Calculated properties

PtInF₆ (P1̄) by r2SCAN meta-GGA → net magnetic moment 0.00 μB per atom
KGaCl₃ (P2₁/c) by r²SCAN + SOC → valence spin splitting 0.00 meV, valence spin splitting coefficient α 0.00 eV Å, conduction spin splitting 0.00 meV, conduction spin splitting coefficient α 0.00 eV Å
AlSiTe (R3̄m) by r²SCAN+rVV10 shifted to the HSE06 gap → refractive index at 589 nm (across c) 3.28, refractive index at 589 nm (along c) 3.09
Pd₄CuGaAs (P4/mmm) by r2SCAN meta-GGA → colour CIELAB (L*) 81, colour CIELAB (a*) -3, colour CIELAB (b*) 5, colour CIELAB (C*) 6